DFT results

- Ba₂PdGa₃ (Fmmm, no. 69): DFT (r2SCAN) barium 5d density of states at the Fermi energy per eV per barium atom 0.51, palladium 4d density of states at the Fermi energy per eV per palladium atom 0.17, gallium 4s density of states at the Fermi energy per eV per gallium atom 0.050, gallium 4p density of states at the Fermi energy per eV per gallium atom 0.62
- Y₂NiRuZn (Imm2, no. 44): DFT (r2SCAN) yttrium 4d density of states at the Fermi energy per eV per yttrium atom 0.59, nickel 3d density of states at the Fermi energy per eV per nickel atom 0.49, ruthenium 4d density of states at the Fermi energy per eV per ruthenium atom 0.75, zinc 3d density of states at the Fermi energy per eV per zinc atom 0.015
- Y7Sn3C2 (I4/mmm): DFT (r2SCAN) yttrium 4d density of states at the Fermi energy per eV per yttrium atom 0.56, tin 5s density of states at the Fermi energy per eV per tin atom 0.008, tin 5p density of states at the Fermi energy per eV per tin atom 0.080, carbon 2p density of states at the Fermi energy per eV per carbon atom 0.041
- Sr₂RhPt₃Sn₄ (P4̄m2, no. 115): DFT (r2SCAN) strontium 4d density of states at the Fermi energy per eV per strontium atom 0.43, rhodium 4d density of states at the Fermi energy per eV per rhodium atom 1.16, platinum 5d density of states at the Fermi energy per eV per platinum atom 0.33, tin 5s density of states at the Fermi energy per eV per tin atom 0.040, tin 5p density of states at the Fermi energy per eV per tin atom 0.46
- TiIr (Cmcm, no. 63): DFT (r2SCAN) titanium 3d density of states at the Fermi energy per eV per titanium atom 0.94, iridium 5d density of states at the Fermi energy per eV per iridium atom 0.28
- Zr2PtGe2 (P4/mbm): DFT (r2SCAN) zirconium 4d density of states at the Fermi energy per eV per zirconium atom 1.03, platinum 5d density of states at the Fermi energy per eV per platinum atom 0.42, germanium 4s density of states at the Fermi energy per eV per germanium atom 0.006, germanium 4p density of states at the Fermi energy per eV per germanium atom 0.11
- VMn2Zn (P4/mmm): DFT (r2SCAN) vanadium 3d density of states at the Fermi energy per eV per vanadium atom 0.25, manganese 3d density of states at the Fermi energy per eV per manganese atom 0.69, zinc 3d density of states at the Fermi energy per eV per zinc atom 0.027
- SrPtAl (P4/nmm): DFT (r2SCAN) strontium 4d density of states at the Fermi energy per eV per strontium atom 0.60, platinum 5d density of states at the Fermi energy per eV per platinum atom 0.24, aluminum 3p density of states at the Fermi energy per eV per aluminum atom 0.56